Within DFT (r2SCAN), Ni on Co's site in CoSi in P213 (remark: not checked against measurements) is found to have a defect formation energy relative to the lowest-energy Ni site at the Co-rich limit where a native defect becomes spontaneous of 0.16 eV, a defect formation energy relative to the lowest-energy Ni site at the Si-rich limit where a native defect becomes spontaneous of 0.00 eV and a formation energy above that of the most favorable Ni site, for chemical potentials at the middle of their allowed range of 0.00 eV.

Ni on the Ti site in orthorhombic titanium monosilicide (TiSi) in Pnma, no. 62 was studied in DFT-PBEsol (remark: not checked against measurements), where its defect formation energy relative to the lowest-energy Ni site at the Ti-rich limit where a native defect becomes spontaneous equals 4.21 eV, its defect formation energy relative to the lowest-energy Ni site at the Si-rich limit where a native defect becomes spontaneous equals 0.00 eV and its formation energy above that of the most favorable Ni site, for chemical potentials at the middle of their allowed range equals 0.88 eV.

Ni on the Pt site in orthorhombic platinum silicide (PtSi) in Pnma, no. 62 was studied in DFT (r2SCAN) (remark: not checked against measurements; the crystal distorts easily, so it may depend on the cell), where its defect formation energy relative to the lowest-energy Ni site at the Pt-rich limit where a native defect becomes spontaneous equals 0.00 eV, its defect formation energy relative to the lowest-energy Ni site at the Si-rich limit where a native defect becomes spontaneous equals 0.00 eV and its formation energy above that of the most favorable Ni site, for chemical potentials at the middle of their allowed range equals 0.00 eV.

Ni on the Nb site in tetragonal niobium trialuminide (Al$_3$Nb) in I4/mmm, no. 139 (D022 structure) was studied in DFT-PBEsol (remark: not checked against measurements), where its defect formation energy relative to the lowest-energy Ni site at the Al-rich limit where a native defect becomes spontaneous equals 0.00 eV, its defect formation energy relative to the lowest-energy Ni site at the Nb-rich limit where a native defect becomes spontaneous equals 2.37 eV and its formation energy above that of the most favorable Ni site, for chemical potentials at the middle of their allowed range equals 0.32 eV.

Ni on the Ru site in tetragonal Al$_3$Ru$_2$ in I4/mmm, no. 139 was studied in RPBE (remark: not checked against measurements), where its defect formation energy relative to the lowest-energy Ni site at the Ru-rich limit where a native defect becomes spontaneous equals 0.86 eV, its defect formation energy relative to the lowest-energy Ni site at the Al-rich limit where a native defect becomes spontaneous equals 0.00 eV and its formation energy above that of the most favorable Ni site, for chemical potentials at the middle of their allowed range equals 0.00 eV.

Within RPBE, Ni on the Al site in tetragonal titanium trialuminide (Al$_3$Ti) in I4/mmm, no. 139 (the 4d Al site, D022 structure) (remark: not checked against measurements) is found to have a defect formation energy relative to the lowest-energy Ni site at the Al-rich limit where a native defect becomes spontaneous of 1.40 eV, a defect formation energy relative to the lowest-energy Ni site at the Ti-rich limit where a native defect becomes spontaneous of 0.00 eV and a formation energy above that of the most favorable Ni site, for chemical potentials at the middle of their allowed range of 0.20 eV.

Within DFT-PBEsol, Ni on the Si site in orthorhombic titanium disilicide (TiSi$_2$) in Cmcm, no. 63 (the 4c Si site whose nearest neighbor is Si at 2.51 Å) (remark: not checked against measurements) is found to have a defect formation energy relative to the lowest-energy Ni site at the Ti-rich limit where a native defect becomes spontaneous of 0.00 eV, a defect formation energy relative to the lowest-energy Ni site at the Si-rich limit where a native defect becomes spontaneous of 0.37 eV and a formation energy above that of the most favorable Ni site, for chemical potentials at the middle of their allowed range of 0.00 eV.

Within DFT (r2SCAN), Ni on Si's site in CoSi2 in Fm-3m (remark: not checked against measurements) is found to have a defect formation energy relative to the lowest-energy Ni site at the Co-rich limit where a native defect becomes spontaneous of 1.75 eV, a defect formation energy relative to the lowest-energy Ni site at the Si-rich limit where a native defect becomes spontaneous of 3.15 eV and a formation energy above that of the most favorable Ni site, for chemical potentials at the middle of their allowed range of 2.45 eV.

Within DFT (r2SCAN), Ni on W's site in WSi2 in I4/mmm (remark: not checked against measurements) is found to have a defect formation energy relative to the lowest-energy Ni site at the W-rich limit where a native defect becomes spontaneous of 4.67 eV, a defect formation energy relative to the lowest-energy Ni site at the Si-rich limit where a native defect becomes spontaneous of 0.00 eV and a formation energy above that of the most favorable Ni site, for chemical potentials at the middle of their allowed range of 0.54 eV.

Ni on the Al site in monoclinic AlCu in C2/m, no. 12 (the 4i Al site whose nearest neighbor is Cu at 2.50 Å, cell with β = 125°) was studied in RPBE (remark: not checked against measurements), where its defect formation energy relative to the lowest-energy Ni site at the Cu-rich limit where a native defect becomes spontaneous equals 1.44 eV, its defect formation energy relative to the lowest-energy Ni site at the Al-rich limit where a native defect becomes spontaneous equals 2.23 eV and its formation energy above that of the most favorable Ni site, for chemical potentials at the middle of their allowed range equals 1.84 eV.

Within DFT-PBEsol, Ni on Cu's site in CuAl2 in I4/mcm (remark: not checked against measurements) is found to have a defect formation energy relative to the lowest-energy Ni site at the Cu-rich limit where a native defect becomes spontaneous of 0.00 eV, a defect formation energy relative to the lowest-energy Ni site at the Al-rich limit where a native defect becomes spontaneous of 0.00 eV and a formation energy above that of the most favorable Ni site, for chemical potentials at the middle of their allowed range of 0.00 eV.

Ni on the Si site in hexagonal vanadium disilicide (VSi$_2$) in P6$_2$22, no. 180 was studied in DFT (r2SCAN) (remark: not checked against measurements), where its defect formation energy relative to the lowest-energy Ni site at the V-rich limit where a native defect becomes spontaneous equals 0.00 eV, its defect formation energy relative to the lowest-energy Ni site at the Si-rich limit where a native defect becomes spontaneous equals 3.34 eV and its formation energy above that of the most favorable Ni site, for chemical potentials at the middle of their allowed range equals 0.71 eV.